Simulation summary

Within GGA-PBEsol, tetragonal (P42/nmc) HfO2 with Y on 18.8% of the cation sites and compensating vacancies on 4.69% of the O sites (stress-free, one quasi-random Hf26Y6O61 cell) (remark: the same calculation in r2SCAN+rVV10 missed its lab check; the polar phase is strongly distorted; the tetragonal cell is distorted, and is tetragonal only on average; nearer to cubic than to tetragonal) is found to have an energy referenced to the polar Pca21 structure of -47.5 meV per formula unit.
The point defect $\mathrm{O_{C}}$ in 3C-SiC (charge +2, defect conc. 1E20 cm-3, w/o free-carrier scattering) was studied in r2SCAN + T-matrix and Boltzmann transport (remark: this method missed its lab check on dopants that give free carriers; the defect's scattering is probably a little low; may not be converged in the phonon mesh), where its thermal conductivity (lattice part, 200 K) equals 444 W m-1 K-1, its thermal conductivity (lattice part, 400 K) equals 224 W m-1 K-1 and its thermal conductivity (lattice part, 600 K) equals 153 W m-1 K-1.
Within HSE06 ΔSCF on r2SCAN+rVV10 geometries, a surface Si atom (bonded to 3 O, and to I of the adsorbate; 1.6 Å below the adsorbate-free surface's top heavy atom) beside reacted HfI4 (inserted into a surface Si-O bond) on dried a-SiO$_{2}$ with strained, exposed Si atoms and 1.4 free OH groups per nm² (adsorbate coverage of 0.69 per nm²) (remark: its lab check passed, but had no case like this; one small patch, and a learned potential made the glass; the surface is metastable, as it has a lower form; other products may be lower) is found to have a Si 2p3/2 binding energy (referenced to the vacuum level of the adsorbate-free surface, calibrated to one measured line) of 109.26 eV and a Si 2p3/2 binding energy shift relative to the substrate peak of 0.41 eV.
O-vacancy defect in amorphous Ga$_{2}$O$_{3}$ (structure 6, 180 atoms per cell) was studied in DD-PBE0 (remark: a learned potential made the glass; not checked against measurements; corrected for the glass's own relaxation), where its effective long-range hopping barrier with the deepest site as energy zero, charge +2 equals 1.92 eV.
gas-phase SnH$_{3}$Br fragmenting into SnH$_{2}$Br and atomic hydrogen was studied in B2GP-PLYP-D3(BJ)//ωB97X-D3(BJ) (remark: not checked against measurements), where its ΔE$_{diss}$(0 K) equals 3.04 eV.
An O atom (bonded to 3 In and 1 Ga; 3.65 Å from the defect) at an O vacancy (charge 0; the missing O was bonded to 1 In and 3 Zn; nearest metals In at 1.6 Å, Zn at 1.8 Å, Zn at 2.2 Å, Zn at 2.6 Å and In at 3.2 Å) in InGaZnO$_{4}$ in the amorphous phase was studied in LAK on r2SCAN geometries (remark: such values missed their lab check; a learned potential made the glass; the sign means little, as η is near 1), where its C_Q(¹⁷O) equals -1.62 MHz.
Within HSE06 on r2SCAN geometries, a single Ga impurity in porous organosilicate glass (SiCOH) with methyl groups numbering two-thirds of the Si atoms (averaged over the lowest-energy site in each cell) (remark: not checked against measurements; the glass is a bond-switching model) is found to have an E(+1/+2) - E$_{VBM}$ of 0.08 eV and an E(0/+1) - E$_{VBM}$ of 4.91 eV.
Within binary-encounter-Bethe (BEB) theory on Hartree-Fock orbitals with an ωB97M-V threshold, gaseous AlMe2F (name: fluorodimethylaluminium) (remark: not checked against measurements) is found to have a Maxwellian electron-impact ionization rate coefficient at T$_{e}$ = 2 eV of 1.4e-16 m³/s, a Maxwellian electron-impact ionization rate coefficient at T$_{e}$ = 3 eV of 1.4e-15 m³/s, a Maxwellian electron-impact ionization rate coefficient at T$_{e}$ = 5 eV of 1e-14 m³/s and a Maxwellian electron-impact ionization rate coefficient at T$_{e}$ = 10 eV of 5.9e-14 m³/s.
Within r2SCAN+rVV10//rev-vdW-DF2, Ru(chd)(CO)2 adsorbed on Ru(10-11) (chd: 1,3-cyclohexadiene) (remark: the same calculation in rev-vdW-DF2 missed its lab check; some starts fell apart, so it may be short-lived) is found to have a ΔE$_{form}$ (ref. Ru(s), CH$_{4}$(g), H$_{2}$O(g), H$_{2}$(g)) of 7.13 eV.
Within r2SCAN+rVV10, a Ti monomer on Cu(111) (before reaction with the surface) (remark: this method missed its lab check) is found to have an E$_{bind}$ vs. free atom (> 0 if bound) of 3.40 eV.
Within harmonic transition-state theory on optB88-vdW//rev-vdW-DF2, Ni(111): BHOC(CH$_{3}$)(CHC(CH$_{3}$)(O))* -> BOC(CH$_{3}$)(CHC(CH$_{3}$)(O))* + H* (remark: the same calculation in rev-vdW-DF2 missed its lab check on barriers) is found to have a log10(k$_{1}$/s⁻¹), forward step, T = 200 °C of 11.6, a log10(k$_{1}$/s⁻¹), forward step, T = 300 °C of 12.1, a log10(k$_{1}$/s⁻¹), forward step, T = 400 °C of 12.4 and a log₁₀(k_−1/s⁻¹), reverse step, per site with θ = 1 for each reacting adsorbate, T = 300 °C of 10.7.
Within optB88-vdW//rev-vdW-DF2, the reaction Ir(acac)3(g) + 9/2 CH3CH2OH(g) → Ir(s) + 21/2 CH3CHO(g) + 3/2 C2H4(g) (acac: acetylacetonate) (remark: this method missed its lab check, putting depositions too far uphill) is found to have a reaction energy from total electronic energies of 5.50 eV, a reaction free energy at 200 °C with each gas at 1 bar of -1.10 eV, a reaction free energy at 300 °C with each gas at 1 bar of -2.27 eV and a reaction free energy at 400 °C with each gas at 1 bar of -3.44 eV.
gaseous MoCl5(NHMe2) (name: pentachloro(dimethylamine)molybdenum) was studied in binary-encounter-Bethe (BEB) theory on Hartree-Fock orbitals with an ωB97M-V threshold (remark: not checked against measurements; its ionization threshold is unsure; Hartree-Fock's electronic state may differ from DFT's), where its total ionisation cross section σ$_{ion}$ for 10 eV electrons equals 0.100 Å², its total ionisation cross section σ$_{ion}$ for 12 eV electrons equals 0.321 Å², its total ionisation cross section σ$_{ion}$ for 15 eV electrons equals 2.68 Å², its total ionisation cross section σ$_{ion}$ for 20 eV electrons equals 8.77 Å², its total ionisation cross section σ$_{ion}$ for 30 eV electrons equals 17.5 Å² and its total ionisation cross section σ$_{ion}$ for 50 eV electrons equals 24.8 Å².
Within ωB97X-D3(BJ), gaseous CCl2I⁺ (singlet, cation of: dichloroiodomethyl radical) is found to have a mode 1 harmonic frequency (6 modes sorted low to high) of 219 1/cm, a mode 2 harmonic frequency (6 modes sorted low to high) of 244 1/cm, a mode 3 harmonic frequency (6 modes sorted low to high) of 456 1/cm, a mode 4 harmonic frequency (6 modes sorted low to high) of 467 1/cm, a mode 5 harmonic frequency (6 modes sorted low to high) of 966 1/cm and a mode 6 harmonic frequency (6 modes sorted low to high) of 1053 1/cm.
Within HSE06 on r2SCAN geometries, an O atom (bonded to 2 In and 1 Ga; 3.00 Å from the defect) at an O vacancy holding one H (charge -1; as H on metal; the missing O was bonded to 2 In, 1 Ga and 1 Zn; nearest metals Ga at 2.1 Å, In at 2.1 Å, Zn at 2.4 Å, In at 2.5 Å and In at 3.6 Å) in amorphous mixed oxide of indium, gallium and zinc in the atomic proportions 3:2:1 (remark: such values missed their lab check; a learned potential made the glass; metals trap two of the electrons, and in HSE06 such forms are almost never as stable as charge +1; includes a lasting rearrangement of the glass) is found to have a C_Q(¹⁷O) of 5.26 MHz.
W in #229 was studied in PBEsol + non-self-consistent spin-orbit coupling on rescaled r2SCAN geometries (remark: not checked against measurements), where its area-normalised bulk conductance in the ballistic limit ([110] direction, 300 K) equals 0.824 ×10¹⁵ S/m².
Within r2SCAN+rVV10, interstitial vanadium inside the layer in free-standing monolayer 2H-WS2 is found to have a favoured charge state q for E$_{F}$ in the middle of the gap of 0.00 e.
Within RPBE on rescaled r2SCAN geometries, a suspended (100)-oriented film, 1.1 nm in thickness, of CoSi in #198 (thickness: 20 atomic layers, both terminations: Co/Si, cut 0.87 Å above the next Co/Si layer, top-face adsorbate: O (ordered, 5.2 atoms/nm²), T: 300 K, current: in-plane <100> axis of lower conductance) (remark: not checked against measurements; another spin state competes) is found to have a G$_{ball}$/W (ΔE$_{F}$ = -0.2 eV) of 3.34 G₀/nm, a G$_{ball}$/W (ΔE$_{F}$ = -0.1 eV) of 2.88 G₀/nm, a G$_{ball}$/W (ΔE$_{F}$ = +0.1 eV) of 3.51 G₀/nm and a G$_{ball}$/W (ΔE$_{F}$ = +0.2 eV) of 3.10 G₀/nm.
Within optB88-vdW//rev-vdW-DF2, CO$_{2}$ adsorbate on IrSi(011) with Si termination, indexed with axes b < a < c (remark: the same calculation in rev-vdW-DF2 missed its lab check on binding energies) is found to have a ΔG$_{ads}$ (harmonic approximation, 200 °C, 10 Pa) of 0.23 eV, a ΔG$_{ads}$ (harmonic approximation, 300 °C, 10 Pa) of 0.48 eV and a ΔG$_{ads}$ (harmonic approximation, 400 °C, 10 Pa) of 0.72 eV.
Within r2SCAN on HSE06 geometries, the point defect $\mathrm{Co_{Hf}}$ in monoclinic HfO$_{2}$ (charge +2, spin 3/2, about C1 symmetry, nucleus: O with 1 Co at 1.97 Å and 2 Hf at 2.30 to 2.44 Å, 1.97 Å from the atom with the most spin) (remark: a lower, rearranged state exists; the ground state is unsure) is found to have a ¹⁷O nuclear quadrupole coupling e²Qq/h of -10.2 MHz and a site spin magnetisation (Voronoi-cell integration) of 0.797 electrons.
Within r2SCAN+rVV10//rev-vdW-DF2, the reaction MoO2(acac)2* + H* → MoO2(acac)* + Hacac* on Mo(110) (Hacac: acetylacetone (enol), acac: acetylacetonate) (remark: this method puts whole depositions too far uphill) is found to have a ΔE$_{r}$ (each adsorbed species calculated separately) of -0.42 eV.
polar orthorhombic (Pca21) Hf0.5Zr0.5O2 with Ge on 6.25% of the cation sites ((001) film at 0% biaxial strain, one quasi-random Hf15Zr15Ge2O64 cell, single domain, axis 1 the long one and 3 along the polarization as counted from fluorite) was studied in r²SCAN (remark: not checked against measurements), where its C$_{11}$ equals 279 GPa, its C$_{22}$ equals 383 GPa, its C$_{33}$ equals 386 GPa, its C$_{23}$ equals 132 GPa, its C$_{13}$ equals 80 GPa and its C$_{12}$ equals 110 GPa.
Within r²SCAN, rock salt Al0.83Sc0.17N with Gd on 16.7% of the cation sites (stress-free, one quasi-random Al32Sc8Gd8N48 cell) (remark: the same calculation in r2SCAN+rVV10 missed its lab check) is found to have an energy relative to the wurtzite-type (B4) structure of 297.3 meV per formula unit.
Within one-shot HSE06 on r2SCAN+rVV10 orbitals and geometries, a free-standing (101) slab of polar orthorhombic (Pca21) Hf$_{0.5}$Zr$_{0.5}$O$_{2}$ with 8 cation layers (polar axis c, Hf and Zr in alternate planes, at -1.5% biaxial strain, with 1 × (OH⁻ added on the positive face and H⁺ added on the negative face) per 36 Å² cell) (remark: not checked against measurements; sensitive to the arrangement of H; the k-mesh can miss a band edge) is found to have an IP of the P+ surface of 6.96 eV, a VBM depth below the vacuum level of the negative polar face of 6.92 eV, an E$_{ea}$ (positively polarised face) of 1.48 eV, an electron affinity of the negative polar surface of 1.44 eV and a theoretical electronic band gap (counting any surface states) of 5.48 eV.
SiMe3(NHSiMe3) adsorbed on fluorinated wurtzite ZnO(10-10), with 11.9 F per nm² (0.50 intact molecules per nm²) was studied in HSE06-D3//r2SCAN+rVV10 (remark: not checked against measurements; the surface is metastable, as it has a lower form; a bond of the surface opens), where its energy of adsorption, negative when adsorption is favorable equals -1.63 eV.
The reaction Co(Me2amd)* + Cl* + H(Me2amd)(g) → Co(Me2amd)2* + HCl(g) (Me2amd = N,N'-dimethylacetamidinate) at a top Co atom (originally bonded to 5 Cl) on CoCl$_{2}$(10$\bar{1}$4) surface (surface area of 1.49 nm² per cell) was studied in RPBE//r2SCAN+rVV10 (remark: not checked against measurements; another spin state is close in energy; its electronic state is in doubt), where its ΔE$_{rxn}$ for the ligand-uptake step equals 1.30 eV.
Within r2SCAN+rVV10, an inhibitor layer of (dimethylamino)trimethylsilane (bound by SiMe3(NMe2) + H* → SiC3H9* + C2H7N) on amorphous TiO$_{2}$ with 4.1 OH/nm² (1.46 nm² surface unit cell, packing density 0.7 molecules/nm²) (remark: one patch of a glass that a learned potential made) is found to have a slab HOMO energy vs. vacuum of -7.31 eV and an E$_{CBM}$ − E$_{vac}$ of the slab of -4.43 eV.
gaseous MoCpMe(CO)⁺ (doublet, cation of: carbonyl(cyclopentadienyl)(methyl)molybdenum) was studied in PBE0-D3(BJ)//ωB97X-D3(BJ), where its ΔE$_{elec}$ (quartet − doublet) equals 0.47 eV.
A Zn atom (bonded to 4 O; 3.49 Å from the defect) at an O vacancy holding two H (charge +2; as one H on metal and a hydroxyl; the missing O was bonded to 2 In and 2 Zn; nearest metals In at 2.0 Å, Zn at 2.5 Å, In at 2.8 Å, Zn at 3.1 Å and Zn at 3.5 Å) in amorphous mixed oxide of indium, gallium and zinc in the atomic proportions 1:1:2 was studied in r²SCAN (remark: not checked against measurements; a learned potential made the glass; without the cell's charged background, about 0.2 eV higher per unit of positive charge; with the core hole its sign may differ), where its initial-state Zn 1s binding energy relative to the average for zinc in the defect-free film equals 0.40 eV and its defect-induced initial-state shift in the Zn 1s binding energy of the same atom equals 0.11 eV.
Within GGA-PBEsol, t-phase HfO$_{2}$ (space group P42/nmc) with 6.25 cation% Y and 6.25 cation% Ta (0% biaxial strain relative to the polar phase's (001) plane, lowest-energy orientation for this phase, one Hf$_{28}$Y$_{2}$Ta$_{2}$O$_{64}$ SQS cell) (remark: the same calculation in r2SCAN+rVV10 missed its lab check; the tetragonal cell is distorted, and is tetragonal only on average; linear only in small fields) is found to have a one third of the trace of the static dielectric tensor at fixed strain of 39.7, an out-of-plane static dielectric constant (constant strain, c axis in plane) of 50.6, a smallest principal static relative permittivity, strain-clamped of 20.6, an ε$_{2}$^S (static, ε$_{1}$^S ≤ ε$_{2}$^S ≤ ε$_{3}$^S, principal values) of 44.3 and a greatest principal value of the static relative permittivity tensor at zero strain change of 54.1.
Within ωB97M-V//PBE0-D3(BJ), the gas-phase reaction Hf(OMe)4(NMe3) → Hf(OMe)4 + NMe3 (remark: not checked against measurements) is found to have a ΔH$_{diss}$(298 K) of the bond of 78.2 kJ mol⁻¹, a Δ$_{r}$G (298 K, 1 bar) of 28 kJ mol⁻¹, a Δ$_{r}$G (500 K, 1 bar) of -6 kJ mol⁻¹ and a Δ$_{r}$G (700 K, 1 bar) of -39 kJ mol⁻¹.
Within ωB97X-D3(BJ), the complex of SiH$_{2}$Cl$_{2}$ with AlH$_{2}$Cl formed when SiHCl$_{3}$ and AlH$_{3}$ exchange ligands in the gas phase (in the singlet electronic state) is found to have an interatomic distance R(Si-Cl) for the bond cleaved during the reaction of 3.25 Å, a MBO of the Si–Cl bond that breaks in the reaction of 0.09, an interatomic distance R(Al-H) for the bond cleaved during the reaction of 3.26 Å, a MBO of the Al–H bond that breaks in the reaction of 0.00, a separation of the silicon and hydrogen atoms between which the reaction forms a bond of 1.47 Å and a Mayer bond index of the Si-H bond that the reaction creates of 0.95.